First-principles data

Compound & Symmetry & Case & Functional & Mean density of states in a window of roughly ±0.4 eV centred on E$_{F}$ [states/eV per atom] \\
\hline
tetragonal Al$_{4}$Co & #139 & $\mathrm{v_{Al}}^{0}$ center (13-fold site), 25-atom cell & DFT (r2SCAN) & 0.398 \\